a single Zr adatom at an A step (with a square microfacet) of Pd(111) by GGA-PBEsol (remark: the adatom is metastable, as it's lower once it enters or rearranges the surface) → minimum Pd distance at the step's foot 2.48 Å, AIM atomic charge at the step's foot 1.52 e, absolute Hirshfeld spin moment at the foot of the step 0.00 μB
individual tungsten adatom on a two-monolayer pseudomorphic palladium film on Cu(100) by r2SCAN+rVV10 (remark: a lower site may have been missed; the added element's arrangement is assumed) → nearest Pd neighbor distance in the transition-state geometry of the most favorable hop 2.34 Å, Δz from the clean surface's topmost atom, at the saddle point of the hop with the lowest activation energy 1.77 Å, q_Bader at the saddle point of the easiest hop 0.94 e, absolute value of the Hirshfeld-projected spin moment on the adatom, easiest-hop TS 0.90 μB